DFT results

We ran LAK on r2SCAN geometries on an In atom (bonded to 6 O; 3.68 Å from the defect) at interstitial H (charge -1; as a hydroxyl; nearest metals Ga at 2.4 Å, Zn at 2.6 Å, Ga at 2.6 Å, In at 2.7 Å and In at 2.9 Å) in amorphous phase of InGaZnO₄ (3 K/ps quench) (remark: such values missed their lab check, which had only other elements; a learned potential made the glass; metals trap two of the electrons, and in HSE06 such forms are almost never as stable as charge +1; includes a lasting rearrangement of the glass) and found that its ¹¹⁵In quadrupole coupling C_Q (eQV_zz/h) is -210 MHz.
We ran B2GP-PLYP-D3(BJ)//ωB97X-D3(BJ) on gaseous RuCp(CO)2 (name: dicarbonyl(cyclopentadienyl)ruthenium) (remark: not checked against measurements) and found that its first vertical ionization energy is 7.18 eV, its adiabatic ionization energy is 6.89 eV, its vertical electron affinity (VEA) is 1.66 eV, its adiabatic electron affinity is 2.15 eV and its VDE (anion) is 2.62 eV.
We ran vdW-DF2 on BuSH adsorbed on bare Ru(0001) (intact molecule, surface coverage 0.99 nm^-2) (remark: at best metastable, as a reacted form is lower in r2SCAN+rVV10) and found that its closest bonding distance of adsorbate S to surface Ru is 2.43 Å.
We ran DFT (r2SCAN) on an In atom (bonded to 5 O; 2.82 Å from the defect) at interstitial H (charge -1; as H on metal; nearest metals Zn at 1.7 Å, In at 2.0 Å, In at 2.8 Å, In at 3.0 Å and Zn at 3.1 Å) in amorphous oxide with a metal composition of In:Ga:Zn = 5:1:6 (remark: not checked against measurements; a learned potential made the glass; usually not the lowest form at this charge; without the cell's charged background, about 0.2 eV higher per unit of positive charge; with the core hole its sign may differ) and found that its initial-state ΔBE(In 1s) vs. the In mean in the defect-free film is -0.11 eV and its In 1s binding energy shift in the initial-state approximation, relative to the same atom without the defect is 0.04 eV.